Mg₄AuZn₃ in R3̄m, (101̄0) surface, film 4.0 angstroms in thickness / HSE03 / work function φ 3.53 eV
Mg₂Ti₄CN in P3̄m1, (112̄0) surface, film 7.6 angstroms in thickness / DFT-HSE06 / work function φ 3.36 eV
Pb₈Te in I4/mmm, (001) surface, film 5.0 angstroms in thickness / DFT-HSE06 (remark: doubtful) / work function φ 3.66 eV
SrNi4P2 in P42/mnm, (001) surface, 8.7 Å film / r2SCAN+rVV10 / work function φ 3.59 eV